Crystal; Space group; System; Theory; Remark; Result
MgCd2S3; P6_3mc; Hg_Cd (site 2 of 2), 1 out of 12; PBE0@PBE; -; "calculated widest DOS gap near the Fermi level EF 3.123 eV; calculated HOMO-LUMO gap 3.123 eV"
Zr2TiN3; Immm; -; PET-OMAD-S (machine-learned potential); -; volume 11.0 Å3/atom
Ti2CrN3; C2/m; -; PBE; -; volume 9.3 Å3/atom
(010)-oriented PtNiSi2 surface; Pmc2_1; 17.3 Å thick layer; PBE; doubtful: it includes the strain energy of another functional's geometry; specific surface energy 2.07 J/m2
W2Mo2S7Se; Pm; sheet, 2 layers; PBE+D3(BJ); doubtful; electron affinity χ 3.87 eV
Ga2AsSb; R3m; Se substituting for Sb (site 2 of 2), 1 in 8; LDA; -; density of states within about 0.4 eV of the Fermi energy 0.125 states/eV per atom
Li3SbO4; I4/mmm; (100) surface, 8.3 Å film; r2SCAN; -; ionisation energy 6.24 eV
AuS; P6_3mc; -; SevenNet-0 (machine-learned potential); -; volume 23.0 Å3/atom
(11-20)-oriented CuPt-ordered InAlP2 surface; R3m; 10.0 Å thick layer; PBE+D3(BJ); -; electron affinity χ 4.27 eV
ilmenite-type ZnGeO3; R-3; Al_Ge, 1 out of 8; PBE; -; "total spin magnetic moment of the cell 1 Bohr magnetons; maximum local spin moment 0.051 Bohr magnetons"
Nb2MnCoSb2; R3m; Pt_Co, 1 out of 4; PBE; -; "lattice constant a 4.276 Å; lattice parameter c 20.69 Å; mean dopant–neighbour distance over the 8 closest atoms 2.715 Å; ΔV/V (per-atom volumes) 2.250 %"
Li2PdPt2SN8; C2/m; -; r2SCAN; -; ΔHf 0.70 eV atom⁻¹